DFT results

* MgLaPdSi2 [F222]: LAK DOS within ~0.4 eV of E_F 0.253 states/eV per atom
* O4W2Zn [Fd-3m], (111) biaxial strain, ε = -1.5%: DFT (PBEsol) DOS within ~0.4 eV of E_F 0.397 states/eV per atom, energy relative to the unstrained structure 1.628 meV/atom, mean biaxial stress (tension positive) -1.462 GPa
* Au3Cu3Hf3Ti2Zr [Cmm2]: rev-vdW-DF2 DOS within ~0.4 eV of E_F 0.559 states/eV per atom
* YHfIr2 [P4/mmm]: HSEsol DOS within ~0.4 eV of E_F 0.434 states/eV per atom
* CoMn [P4/mmm]: r2SCAN+rVV10 DOS within ~0.4 eV of E_F 1.004 states/eV per atom, spin polarisation of the electronic states near the Fermi level -67.95 %, largest on-site spin moment 3.610 Bohr magnetons
* CdMgPd3Si [R3m]: HSE03 DOS within ~0.4 eV of E_F 0.230 states/eV per atom
* La3STe2 [C2/m]: HSE06 hybrid DFT DOS within ~0.4 eV of E_F 0.508 states/eV per atom
* AuHf6Pd2W3 [Cmmm]: DFT (PBEsol) DOS within ~0.4 eV of E_F 0.716 states/eV per atom, isotropic shear modulus μ (Hill approximation) 63.96 GPa, polycrystalline Young's modulus (Hill) 170.8 GPa, highest Gamma-point phonon wavenumber of the calculated cell 170.1 cm-1, ΔH_mix relative to Hf2WPd (P4/mmm) and Hf2WAu (P4/mmm) 3.773 meV/atom, Poisson's ratio (Voigt–Reuss–Hill average) 0.336
* CoGe8Ir2Ni [I4/mmm]: HSE06 hybrid DFT DOS within ~0.4 eV of E_F 0.234 states/eV per atom, highest Gamma-point phonon wavenumber of the calculated cell 247.8 cm-1, ΔH_mix relative to IrCoGe4 (P4/mmm) and IrNiGe4 (P4/mmm) -4.259 meV/atom
* GePbY [Pm]: r2SCAN+SOC (remark: doubtful) DOS within ~0.4 eV of E_F 0.416 states/eV per atom
* GeMo4Si [I422]: HISS DOS within ~0.4 eV of E_F 0.565 states/eV per atom, highest Gamma-point phonon wavenumber of the calculated cell 445.2 cm-1
* Cu6TaVZn4 [I4/mmm]: DFT (PBEsol) DOS within ~0.4 eV of E_F 0.473 states/eV per atom, highest Gamma-point phonon wavenumber of the calculated cell 278.4 cm-1
* Ag2InSc3 [P4/mmm]: HSE06 hybrid DFT DOS within ~0.4 eV of E_F 0.545 states/eV per atom
* Pd10TaV [C2/m]: DFT-LDA DOS within ~0.4 eV of E_F 0.790 states/eV per atom, spin polarisation of the electronic states near the Fermi level 21.33 %, largest on-site spin moment 1.116 Bohr magnetons
* LaPtSi3 [Fmm2]: r2SCAN meta-GGA DOS within ~0.4 eV of E_F 0.272 states/eV per atom
* NbWS4 [P2/m]: DFT-LDA DOS within ~0.4 eV of E_F 0.462 states/eV per atom
* GaGeNb10 [C2/m]: vdW-DF-cx DOS within ~0.4 eV of E_F 0.880 states/eV per atom
* Al6Nb2Pt3Ta [Cmmm]: AM05 DOS within ~0.4 eV of E_F 0.448 states/eV per atom
* AgTi4Zn [P4/mmm]: DFT-LDA DOS within ~0.4 eV of E_F 0.856 states/eV per atom
* CuSbSr [P63/mmc]: DFT (PBEsol) DOS within ~0.4 eV of E_F 0.256 states/eV per atom, highest Gamma-point phonon wavenumber of the calculated cell 192.9 cm-1
* PbPt2Sn [P-6m2]: WC DOS within ~0.4 eV of E_F 0.433 states/eV per atom, highest Gamma-point phonon wavenumber of the calculated cell 183.8 cm-1
* CdHf10Zn [I4/mmm]: r2SCAN meta-GGA DOS within ~0.4 eV of E_F 1.019 states/eV per atom, highest Gamma-point phonon wavenumber of the calculated cell 155.9 cm-1, ΔH_mix relative to Hf5Zn (P4/mmm) and Hf5Cd (P4/mmm) 15.60 meV/atom
* Ag4Hf4Sc3Y [Cm]: DFT (PBEsol) DOS within ~0.4 eV of E_F 0.865 states/eV per atom, isotropic shear modulus μ (Hill approximation) 36.69 GPa, polycrystalline Young's modulus (Hill) 97.13 GPa, highest Gamma-point phonon wavenumber of the calculated cell 233.4 cm-1, ΔH_mix relative to ScHfAg (Cmcm) and YHfAg (Cmcm) 6.885 meV/atom, Poisson's ratio (Voigt–Reuss–Hill average) 0.324
* Ca2Cd2SiGe [Imma]: DFT-LDA (remark: doubtful) DOS within ~0.4 eV of E_F 0.258 states/eV per atom
* Sc4PAsBi2 [P2/m]: r2SCAN meta-GGA DOS within ~0.4 eV of E_F 0.266 states/eV per atom, highest Gamma-point phonon wavenumber of the calculated cell 280.2 cm-1
* AlB2CrMn [C2/m]: r2SCAN meta-GGA DOS within ~0.4 eV of E_F 0.324 states/eV per atom, isotropic shear modulus μ (Hill approximation) 192.3 GPa, polycrystalline Young's modulus (Hill) 459.2 GPa, highest Gamma-point phonon wavenumber of the calculated cell 920.2 cm-1, ΔH_mix relative to Mn2AlB2 (Cmmm) and Cr2AlB2 (Cmmm) -13.43 meV/atom, Poisson's ratio (Voigt–Reuss–Hill average) 0.194
* Co2Yb [I41/amd]: r2SCAN meta-GGA DOS within ~0.4 eV of E_F 2.239 states/eV per atom, spin polarisation of the electronic states near the Fermi level -74.21 %, largest on-site spin moment 1.716 Bohr magnetons
* LaS2Sc [P4/mmm]: HSEsol DOS within ~0.4 eV of E_F 0.485 states/eV per atom, highest Gamma-point phonon wavenumber of the calculated cell 345.2 cm-1, ΔH_mix relative to ScS (Fm-3m) and LaS (Fm-3m) 197.2 meV/atom
* Cu2SiO4 [I-42d]: rMS-RPBEl DOS within ~0.4 eV of E_F 0.409 states/eV per atom, spin polarisation of the electronic states near the Fermi level -70.53 %, largest on-site spin moment 0.686 Bohr magnetons
* SrCaPt3Zn [R3m]: revTPSS DOS within ~0.4 eV of E_F 0.351 states/eV per atom
* RhV [P2/m]: DFT (PBEsol) DOS within ~0.4 eV of E_F 0.813 states/eV per atom
* AlCo2NbNiTi [C2/m]: SG4 DOS within ~0.4 eV of E_F 0.942 states/eV per atom